Calculated properties

When the band of the Mo-O stretch of O bonded to Mo (mixed with the Si-O stretch of O bonded to Mo and Si; the higher in wavenumber of 2 such; one mode per cell) at the reacting site after the step O-MoOCl3* + H → O-MoOCl2* + HCl (earlier: MoOCl4 binds at O-H and loses Cl as HCl) on α-cristobalite SiO2(101) with 4.9 single silanols per nm² (1.6 nm² cell) is calculated with rev-vdW-DF2 (remark: the product may have lower forms), the avg. bond length (stretching bonds) is 1.672 Å.
When the band of the Hf-Cl stretch of Cl bonded to Hf (mixed with the antisymmetric Hf-O stretch of OH bonded to two Hf; 2 modes per cell) at the reacting site before the step O-HfCl3* + H2O → O-HfCl2(OH)* + HCl (earlier: HfCl4 binds at O-H and loses Cl as HCl) on amorphous HfO2 with a surface OH density of 6.7 nm⁻² (1.2 nm² surface cell) is calculated with rev-vdW-DF2 (remark: one small patch, and a learned potential made the glass), the avg. bond length (stretching bonds) is 2.358 Å.
We ran rev-vdW-DF2 on the band of the N-H stretch of hydrogen-bonded NH2 bonded to Hf and Si (the lower in wavenumber of 2 such; one mode per cell) at the reacting site after the step N-HfCl(NH2)2* + NH3 → N-Hf(NH2)3* + HCl (earlier: HfCl4 binds at N-H and loses Cl as HCl, then NH3 replaces the grafted group's Cl with NH2, releasing HCl (twice)) on β-Si3N4(0001) surface terminated with 6.0 NH2 and 6.0 NH per nm² (1.5 nm² surface cell) (remark: the product may have lower forms) and found that its avg. bond length (stretching bonds) is 1.042 Å.
When the band of the Ru-O stretch of O bonded to four Ru (one mode per cell) at the reacting site after the step RuCp2 → Ru(C5H5)* + C5H5* on Ru(0001) with hcp-site O at one-quarter-monolayer coverage in a (2×2) arrangement (1.0 nm² surface cell) is calculated with rev-vdW-DF2 (remark: another conformer than in r2SCAN+rVV10; the product may have lower forms), the avg. bond length (stretching bonds) is 2.055 Å.
When the band of the antisymmetric Al-C stretch of CH3 bonded to Al (mixed with the skeletal bend at Al bonded to two C and two O; one mode per cell) at the reacting site before the step AlMe2* → AlMe* + Me* (earlier: AlMe3 monomer dissociates at its bond to Me) on pristine amorphous InGaZnO4 (1.2 nm² surface cell) is calculated with PBEsol (remark: one small patch, and a learned potential made the glass), the avg. bond length (stretching bonds) is 1.976 Å.
We ran r2SCAN+rVV10 on the band of the C-C stretch of CH bonded to two C and Hf (mixed with the bend of CH bonded to two C and Hf; C-C stretch of CH3 bonded to C; the 3rd highest in wavenumber of 3 such; one mode per cell) at the reacting site after the step Si-H* + Hf(MeCp)2Me(OMe) → Si-Hf(MeCp)2(OMe)* + CH4 on H-terminated Si(100)-(2×1) (one H per dimer atom) (1.2 nm² surface cell) (remark: the product may have lower forms) and found that its avg. bond length (stretching bonds) is 1.417 Å, its interatomic force constant along the bond axis, from the Cartesian Hessian is 28.8 eV/Å² and its proportion of the band due to the named motion is 43 %.
When the band of the O-H stretch of hydrogen-bonded OH bonded to two Al (the lower in wavenumber of 2 such; one mode per cell) at the reacting site after the step O-SiMe3* + ZnEt2 → O-ZnEt* + SiMe3Et (earlier: SiMe3(NMe2) binds at O-H and loses NMe2 as HNMe2) on (0001)-oriented α-Al2O3 with a hydroxylated surface (15.3 bridging OH sites/nm²) (1.4 nm² surface cell) is calculated with rev-vdW-DF2 (remark: the product may have lower forms), the avg. bond length (stretching bonds) is 0.991 Å.
We ran PBEsol on the band of the symmetric B-H stretch of BH2 bonded to two Ge (one mode per cell) at the reacting site after the step B2H6(g) → BH3* + BH3(g) (at two bonded surface atoms (bare Ge and bare Ge)) on otherwise H-covered Ge(110) (1.4 nm² cell) (remark: the product may have lower forms) and found that its avg. bond length (stretching bonds) is 1.207 Å.
We ran r2SCAN+rVV10 on the band of the Mo-F stretch of F bonded to Mo (one mode per cell) at the reacting site after the step MoF6 → MoF5* + F* on uncovered (111) face of rhodium (1.0 nm² surface cell) (remark: the product may have lower forms) and found that its avg. bond length (stretching bonds) is 1.838 Å and its interatomic force constant along the bond axis, from the Cartesian Hessian is 26.0 eV/Å².